Calculated properties

r2SCAN+rVV10 with HSE06 band edges run on β-vanadium(V) oxide (space group P21/m), iron on the vanadium site, atomic position 2e: 0.2, 0.25, 0.4 (remark: further charges may be stable) finished: zero-phonon line energy E_ZPL for capture of a hole by the defect with charge -1 = 1.80 eV, Franck–Condon relaxation energy on hole trapping by the -1 charge state = 0.86 eV, mean phonon energy ħω for hole capture at q = -1 = 64 meV, lower bound on the HR factor for hole capture at charge -1 = 13.5, classical barrier for nonradiative hole capture in charge state -1 = 0.25 eV, PL band maximum ħω_max for radiative capture of a VBM hole in charge state -1 = 0.94 eV
r2SCAN with HSE06 band edges run on Y6WO12 (space group R-3), Mg on Y's site (remark: further charges may be stable) finished: full width at half maximum of the emission band at 300 K for electron capture at charge 0 = 0.73 eV
r2SCAN+U run on monoclinic Ni2V2O7 (nickel pyrovanadate) (space group C2/m), (1 1 0)-oriented surface, outermost layer O, subsurface O and Ni finished: surface energy σ = 0.75 J/m^2
r2SCAN+rVV10 run on MgTe0.375Se0.625 (space group P63mc), random alloy finished: average Mg–Te nearest-neighbor distance = 2.76 Å, average Mg–Se nearest-neighbor distance = 2.59 Å
r2SCAN+U run on trigonal ZnNiPdF6 (10-12) surface (space group P-31c), outermost layer 2 F, subsurface 2 F and ZnNi finished: outward relaxation of surface F atoms relative to the slab center = -0.04 Å
r2SCAN with HSE06 band edges run on Zr2WO4(PO4)2 (space group Pbcn), interstitial W (remark: further charges may be stable) finished: number of unpaired electrons in the +6 charge state = 0.00, number of unpaired electrons in the +5 charge state = 1, number of unpaired electrons in the +4 charge state = 2, number of unpaired electrons in the +3 charge state = 3, number of unpaired electrons in the +2 charge state = 2, number of unpaired electrons in the +1 charge state = 1
r2SCAN with HSE06 band edges run on LiNbO3-type zinc metatitanate (space group R3c), fluorine on the oxygen site (remark: further charges may be stable) finished: emission linewidth at 300 K for hole capture by the 0 charge state = 0.64 eV
r2SCAN+rVV10 run on rhombohedral Sn2TeSe (01-15) surface (space group R3m), outermost layer a half layer of SnTe, subsurface Sn finished: WF = 3.92 eV
r2SCAN+rVV10 with HSE06 band edges run on monoclinic ZrSe3 (zirconium triselenide) (space group P21/m), nitrogen on the selenium site, atomic position 2e: 0.61, 0.25, 0.83 finished: ZPL (e⁻ capture at q = 0) = 0.64 eV, Franck–Condon shift for electron capture at charge 0 = 0.36 eV, mean phonon energy ħω for electron capture at q = 0 = 39 meV, Huang–Rhys factor (lower bound) for electron capture in the 0 charge state = 9.2, classical NMP barrier (e⁻ capture, initial charge state 0) = 0.06 eV
DFT (r2SCAN) run on BiTa7O19 (space group P-6c2), self-trapped electron (remark: the carrier may be free) finished: self-trapping energy = 0.20 eV, energy level below the conduction band minimum = 0.56 eV, structural distortion energy ΔE_dist = 0.36 eV
DFT (r2SCAN) run on orthorhombic CaCN2 (calcium cyanamide) (space group Pnma), (0 1 1)-oriented surface, outermost layer N, subsurface CaC finished: outward relaxation of surface N atoms relative to the slab center = -0.24 Å
RPA+ on HSE06's orbitals run on SrTiO3, Mo migration by the interstitial mechanism, tetragonal, charge +6 (remark: In r2SCAN a form with the displaced host atom further from the guest, or the host further rearranged, lies up to 0.1 eV below the lowest compact form; this method missed its lab check) finished: migration energy for three-dimensional diffusion = 3.27 eV